Zn₂MgCa₃N₂As₂ in Pm, same cell size and shape as Ca₃CdZn₂N₂As₂ | HSE | nearest-neighbor distance averaged over all atoms 2.206 angstrom | mean bond length between the Mg site and its 2 nearest neighbours 2.312 angstrom
Pt₅Co₃Ti in Imm2, same cell size and shape as TiCo₃Ni₅ | r²SCAN | nearest-neighbor distance averaged over all atoms 2.428 angstrom | mean bond length between the Pt site and its 12 nearest neighbours 2.511 angstrom
ZnCd₃SSe₃ in P3m1, +1.5% strain along [1-100], no Poisson relaxation | HSE | nearest-neighbor distance averaged over all atoms 2.570 angstrom | shortest Cd–neighbor distance in the first coordination shell 2.557 angstrom | longest Cd–neighbour distance in the first coordination sphere 2.660 angstrom
hcp argon | HSE06+D3 (remark: doubtful: two programs disagree under rVV10) | nearest-neighbor distance averaged over all atoms 3.918 angstrom | unit cell dimension a 3.918 angstrom | unit cell dimension c 6.399 angstrom | minimum distance from Ar to any other atom 3.918 angstrom [observed: a = 3.761, c = 6.143 Å (hcp, 4 K, metastable)]
ruthenium(VIII) oxide in C2/c, (001) plane strained biaxially by +2%, remaining dimensions unchanged | r2SCAN+D3(BJ) | nearest-neighbor distance averaged over all atoms 1.689 angstrom | shortest O–neighbor distance in the first coordination shell 1.688 angstrom | longest O–neighbour distance in the first coordination sphere 1.689 angstrom
ilmenite-type MnGeO3 in R-3, -1.5% biaxial strain in the (0001) plane, other dimensions held | r²SCAN | nearest-neighbor distance averaged over all atoms 1.901 angstrom | shortest Mn–neighbor distance in the first coordination shell 2.063 angstrom | longest Mn–neighbour distance in the first coordination sphere 2.294 angstrom
trimanganese silicide in P6₃/mmc, same cell size and shape as Mn₃Ge | GGA-PBEsol | nearest-neighbor distance averaged over all atoms 2.505 angstrom | mean bond length between the Si site and its 12 nearest neighbours 2.542 angstrom
platinum monosulfide in P4₂/mmc, (001) plane strained biaxially by +1.5%, remaining dimensions unchanged | r²SCAN | nearest-neighbor distance averaged over all atoms 2.342 angstrom | shortest S–neighbor distance in the first coordination shell 2.342 angstrom | longest S–neighbour distance in the first coordination sphere 2.342 angstrom
Zn₆RuFe in Cmcm, [010], [001] shear strain component = +0.75% | r²SCAN | nearest-neighbor distance averaged over all atoms 2.605 angstrom | shortest Zn–neighbor distance in the first coordination shell 2.575 angstrom | longest Zn–neighbour distance in the first coordination sphere 2.774 angstrom
WRuO₅ in Amm2, (100) plane strained biaxially by +1.5%, remaining dimensions unchanged | r²SCAN | nearest-neighbor distance averaged over all atoms 1.895 angstrom | shortest Ru–neighbor distance in the first coordination shell 1.869 angstrom | longest Ru–neighbour distance in the first coordination sphere 2.119 angstrom
SrCa3Ru2Ga2 in Cm, +3.38% shear strain between [010] and [100] | r²SCAN | nearest-neighbor distance averaged over all atoms 2.755 angstrom | shortest Ru–neighbor distance in the first coordination shell 2.432 angstrom | longest Ru–neighbour distance in the first coordination sphere 2.456 angstrom
CoCuBi3 in P63mc, on the lattice of CoCuSn3 | r²SCAN | nearest-neighbor distance averaged over all atoms 2.588 angstrom | average distance from the Bi site to its first coordination shell 2.673 angstrom
Ca2ScNbO6 in Fm-3m, on the lattice of Sr2ScNbO6 | HSE | nearest-neighbor distance averaged over all atoms 2.157 angstrom | mean bond length between the Ca site and its 12 nearest neighbours 2.859 angstrom
Au5Bi in P2/m | GGA-PBEsol (remark: doubtful) | nearest-neighbor distance averaged over all atoms 2.870 angstrom
Cu10AlIn in P-62m, +2% biaxial strain in the (0001) plane, other dimensions held | r²SCAN | nearest-neighbor distance averaged over all atoms 2.582 angstrom | shortest Cu–neighbor distance in the first coordination shell 2.553 angstrom | longest Cu–neighbour distance in the first coordination sphere 2.745 angstrom
PbAu₂ in Fd-3m, (001) plane strained biaxially by -1.5%, remaining dimensions unchanged | r²SCAN | nearest-neighbor distance averaged over all atoms 2.964 angstrom | shortest Pb–neighbor distance in the first coordination shell 3.290 angstrom | longest Pb–neighbour distance in the first coordination sphere 3.449 angstrom
TiTaRh5Pt in Pmm2, on the lattice of TiTaCo5Pt | r²SCAN | nearest-neighbor distance averaged over all atoms 2.548 angstrom | mean bond length between the Rh site and its 12 nearest neighbours 2.572 angstrom
CuRh₄Sc₅ in P4/mmm, same cell size and shape as Sc₅Co₄Cu | GGA-PBEsol | nearest-neighbor distance averaged over all atoms 2.687 angstrom | mean bond length between the Rh site and its 8 nearest neighbours 2.689 angstrom
GdPd2Si2 in I4/mmm, -4.5% uniaxial strain along [001], other dimensions held | GGA-PBEsol | nearest-neighbor distance averaged over all atoms 2.488 angstrom | shortest Pd–neighbor distance in the first coordination shell 2.401 angstrom | longest Pd–neighbour distance in the first coordination sphere 2.401 angstrom
InPt₆Mn in P4/mmm, [110], [001] shear strain component = +5.4% | r²SCAN | nearest-neighbor distance averaged over all atoms 2.733 angstrom | shortest Pt–neighbor distance in the first coordination shell 2.713 angstrom | longest Pt–neighbour distance in the first coordination sphere 2.925 angstrom
Mn₂PbMgTe₄ in R3m, same cell size and shape as MgHgMn₂Te₄ | HSE | nearest-neighbor distance averaged over all atoms 2.763 angstrom | mean bond length between the Pb site and its 4 nearest neighbours 3.058 angstrom
MoPtS₄ in C2/m, same cell size and shape as PtMoSe₄ | r2SCAN+rVV10 | nearest-neighbor distance averaged over all atoms 2.441 angstrom | mean bond length between the S site and its 3 nearest neighbours 2.447 angstrom
FePdO₂ in R-3m, same cell size and shape as PdCoO₂ | r²SCAN | nearest-neighbor distance averaged over all atoms 1.928 angstrom | mean bond length between the Fe site and its 6 nearest neighbours 1.921 angstrom
V₂RbCsN₄ in F-43m, (001) plane strained biaxially by -3.6%, remaining dimensions unchanged | HSE | nearest-neighbor distance averaged over all atoms 2.133 angstrom | shortest Cs–neighbor distance in the first coordination shell 3.307 angstrom | longest Cs–neighbour distance in the first coordination sphere 3.485 angstrom
YNiCu in Pmma, +2% biaxial strain in the (100) plane, other dimensions held | r²SCAN | nearest-neighbor distance averaged over all atoms 2.557 angstrom | shortest Y–neighbor distance in the first coordination shell 2.956 angstrom | longest Y–neighbour distance in the first coordination sphere 3.215 angstrom
Pt₄Pd₃Co₂ in C2/m, same cell size and shape as Co₂Pd₃Ni₄ | GGA-PBEsol | nearest-neighbor distance averaged over all atoms 2.491 angstrom | mean bond length between the Pt site and its 12 nearest neighbours 2.573 angstrom
ordered GeS₀.₂₅Te₀.₇₅ in R3m, (0001) plane strained biaxially by +1%, remaining dimensions unchanged | HSE | nearest-neighbor distance averaged over all atoms 2.630 angstrom | shortest Ge–neighbor distance in the first coordination shell 2.460 angstrom | longest Ge–neighbour distance in the first coordination sphere 3.227 angstrom
NiIrFeNb in Pmmm, (001) plane strained biaxially by -4.5%, remaining dimensions unchanged | GGA-PBEsol | nearest-neighbor distance averaged over all atoms 2.503 angstrom | shortest Ni–neighbor distance in the first coordination shell 2.503 angstrom | longest Ni–neighbour distance in the first coordination sphere 2.594 angstrom
WZn₂MnO₆ in P1, 120° spin spiral | GGA-PBEsol | nearest-neighbor distance averaged over all atoms 1.926 angstrom
brookite TiO2 in Pbca, +3.38% shear strain between [001] and [010] | r²SCAN | nearest-neighbor distance averaged over all atoms 1.887 angstrom | shortest Ti–neighbor distance in the first coordination shell 1.869 angstrom | longest Ti–neighbour distance in the first coordination sphere 2.105 angstrom
TeBr in P-1, on the lattice of TeI | r2SCAN+D3(BJ) | nearest-neighbor distance averaged over all atoms 2.754 angstrom | average distance from the Br site to its first coordination shell 2.815 angstrom
Pb₂Al₄PtSc₂ in I4/mmm, same cell size and shape as Sc₂PtAl₄Ge₂ | r²SCAN | nearest-neighbor distance averaged over all atoms 2.598 angstrom | mean bond length between the Pb site and its 9 nearest neighbours 2.892 angstrom